- AsSeCl (space group R3m): HSE06+D3(BJ) computed lowest direct band-gap energy E_dir 1.748 eV
- Ga₂NiSe₄ (space group I4̄2m): PET-OMat-S (machine-learned potential) formation energy per atom -0.41 eV per atom
- GaMoNbSc (space group P4mm), +0.5% (110) biaxial strain: HSE06 lowest q = 0 optical phonon frequency ν_opt (minus sign if imaginary) 88.09 cm^-1
- MnCo (space group Pm3̄m): r2SCAN (remark: without LO-TO splitting) top zone-centre optical mode 279 cm^-1
- β-yttrium pyrosilicate, +1.5% equibiaxial strain in (100), other strain components zero: r2SCAN (remark: without LO-TO splitting) top zone-centre optical mode 1071 cm^-1
- RhLaLiSb (space group F4̄3m): HSE06 computed VBM–CBM gap 0.99 eV
- RbScGeCl6 (space group P312), -2.25% biaxial strain in the (10-10) plane: PBEsol volume 30.1 A^3/atom
- Cu₃SbS₂Te₂ (space group Cmm2): HSE06 computed VBM–CBM gap 0.00 eV